Calculated properties

- monoclinic ZrO2 in P21/c, interstitial N, charge -2, spin 1/2, about C1 symmetry, nucleus: Zr with 7 O at 2.10 to 2.44 Å and 1 N at 2.17 Å, 2.17 Å from the atom with the most spin: hybrid DFT (HSE06) (remark: this charge is never the stable one; the isotropic part lacks core polarization) ⁹¹Zr anisotropic hyperfine coupling constant b (A∥ = a + 2b) -1.59 MHz